Computed values

Rb2PdF3Br in No. 38 was studied in SevenNet-0 (machine-learned potential), where its mean atomic volume equals 24.5 Å³ per atom. Ti4GaAlN2 in No. 187 was studied in PET-MAD-S 1.6 (machine-learned potential), where its B0 equals 140 GPa. Sc2TeS in No. 194 was studied in DFT-r2SCAN (remark: doubtful), where its basal-plane resistivity due to electron-phonon scattering at room temperature equals 30.35 μΩ·cm, its phonon-limited resistivity along the c axis at room temperature equals 71.26 μΩ·cm, its EPC constant λ equals 0.111 and its electron mean free path at room temperature equals 13.05 nm. HfTi3Ga2N2 in P3m1 was studied in SevenNet-0 (machine-learned potential), where its softest optical mode frequency at q = 0 (negative if unstable) equals 52.77 1/cm. Ge2BiAsSe5 in No. 8 was studied in DFT-PBEsol (remark: without LO-TO splitting), where its ω_max(Γ) equals 201 1/cm. BeAl2SiP4 in No. 121 was studied in DFT-PBEsol (remark: doubtful), where its mean high-frequency relative permittivity equals 9.036 and its long-wavelength index of refraction (isotropic average) equals 3.006. TiV5W2 in No. 139 was studied in PET-MAD-S 1.6 (machine-learned potential), where its softest optical mode frequency at q = 0 (negative if unstable) equals 120.9 1/cm. Within DFT-PBEsol, ZrSnO4 in No. 65 is found to have a calculated Eg of 2.12 eV. Lu2PtAl3 in No. 166 was studied in DFT (LDA), where its ΔHf equals -0.80 eV per atom. TiV3C2P2 in No. 156 was studied in vdW-DF-cx, where its mean atomic volume equals 11.3 Å³ per atom. potassium trichloride in No. 166 was studied in DFT-PBEsol, where its maximum phonon frequency at Γ (simulation cell) equals 274.9 1/cm. Within DFT-HSE06, Na3H2F in No. 139 is found to have a calculated Eg^dir of 6.108 eV.